First-principles data

Compound & Space group & Theory & Result \\
\hline
NpOF3 & C2/m & r²SCAN+rVV10 & valence band effective density of states Nv at room temperature 6.2e+20 per cm³; energy offset ΔE to the next same-spin valence band 0.02 eV; absolute VBM↑–VBM↓ separation 1.45 eV \\
RbCeMnO4 & Imma & r²SCAN+U & valence band effective density of states Nv at room temperature 1e+20 per cm³; energy offset ΔE to the next same-spin valence band 0.30 eV; absolute VBM↑–VBM↓ separation 1.04 eV \\
monoclinic Cs2Ac2USe6 & C2/m & r²SCAN+rVV10 & valence band effective density of states Nv at room temperature 3.7e+20 per cm³; energy offset ΔE to the next same-spin valence band 0.05 eV; absolute VBM↑–VBM↓ separation 1.05 eV \\
monoclinic titanium(III) fluoride & C2/c & r²SCAN+U & valence band effective density of states Nv at room temperature 1.2e+21 per cm³; energy offset ΔE to the next same-spin valence band 0.00 eV \\
Ag2MnPuO6 & R-3 & r2SCAN & valence band effective density of states Nv at room temperature 4.5e+20 per cm³; energy offset ΔE to the next same-spin valence band 0.11 eV; absolute VBM↑–VBM↓ separation 0.39 eV \\
orthorhombic Fr3VCl6·4H2O & Immm & r²SCAN+U & valence band effective density of states Nv at room temperature 5.1e+20 per cm³; energy offset ΔE to the next same-spin valence band 0.00 eV; absolute VBM↑–VBM↓ separation 0.80 eV \\
CuMoSbO6 & P42nm & r²SCAN+U & valence band effective density of states Nv at room temperature 5.1e+20 per cm³; energy offset ΔE to the next same-spin valence band 0.00 eV; absolute VBM↑–VBM↓ separation 0.60 eV \\
triclinic Na3UCl7 & P1 & r²SCAN+U & valence band effective density of states Nv at room temperature 8.7e+20 per cm³; energy offset ΔE to the next same-spin valence band 0.05 eV; absolute VBM↑–VBM↓ separation 0.45 eV \\